Simulation summary

Formula, Theory, "Zero-point correction to E_g from r2SCAN phonons, excluding lattice expansion [meV]", "Electron–phonon band gap shift at 300 K from r2SCAN phonons, excluding thermal expansion [meV]"
spinel magnesium indium selenide, r2SCAN's harmonic phonons, -87, -182
defect chalcopyrite cadmium gallium telluride, r2SCAN's harmonic phonons, -54, -181